When the neutral O vacancy (V_O) in Ba2IrO4 (I4/mmm, #139) (O-rich) is calculated with r²SCAN, the defect formation enthalpy ΔH_f is 3.22 eV.
When the neutral Ba vacancy (V_Ba) in Ba2W2N5 (C2/m, #12) (Ba-rich) is calculated with r²SCAN, the defect formation enthalpy ΔH_f is 1.93 eV.
We ran r²SCAN on the neutral Sn vacancy (V_Sn) in Sr3AgSn3 (C2/m, #12) (Sn-rich) and found that its defect formation enthalpy ΔH_f is 1.61 eV.
When the neutral N vacancy (V_N) in HfMoN (P4/nmm, #129) (N-rich) is calculated with r²SCAN, the defect formation enthalpy ΔH_f is 3.61 eV.
When the neutral O vacancy (Vac_O) in VMo2O6 (P42/mnm, #136) (O-rich) is calculated with r²SCAN, the defect formation enthalpy ΔH_f is 5.20 eV.
We ran r²SCAN on the neutral Co vacancy (V_Co) in Mn5Co6Ge (Immm, #71) (Co-rich) and found that its defect formation enthalpy ΔH_f is 1.85 eV.
When the neutral N vacancy (V_N) in Zr2ON2 (Ibca, #73) (N-rich) is calculated with r²SCAN, the defect formation enthalpy ΔH_f is 3.92 eV.
When the neutral N vacancy (V_N) in NaTa3N5 (Cmcm, #63) (N-rich) is calculated with r²SCAN, the defect formation enthalpy ΔH_f is 2.57 eV.
We ran r²SCAN on the neutral Nb vacancy (V_Nb) in NbNi2Ir (Pmmn, #59) (Nb-rich) and found that its defect formation enthalpy ΔH_f is 3.85 eV.
When the neutral Sn vacancy (V_Sn) in ilmenite-type MgSnO3 (R-3, #148) (Sn-rich) is calculated with r²SCAN, the defect formation enthalpy ΔH_f is 10.38 eV.
We ran r²SCAN on a neutral N vacancy in Ca2TaN3 (C2/c) (N-rich) and found that its defect formation enthalpy ΔH_f is 3.65 eV.
We ran r²SCAN+rVV10 on a neutral O vacancy in RbReO4 (I41/a) (O-rich) and found that its defect formation enthalpy ΔH_f is 4.22 eV.